Computed values

Q: What does DFT-r2SCAN give for tetragonal V2Fe4SnGe in P4/mmm, no. 123?
A: The density is 8.36 g/cm³, the energy above competing phases is 139 meV/atom, the cohesive energy is 4.43 eV/atom and the states at Fermi level is 0.39 per eV per atom.

Q: What does DFT-r2SCAN give for ZrTi3TaN5 in R3m?
A: The bulk modulus is 297 GPa.

Task: estimate the r²SCAN+rVV10 result for monoclinic FeCoRhSbAs4 in P21/c, no. 14.
Answer: volume 17.7 Å³/atom

Q: What does DFT-r2SCAN give for NaCaGd2Y3O5Br2Cl4 in Cm?
A: The formation energy is -2.99 eV/atom.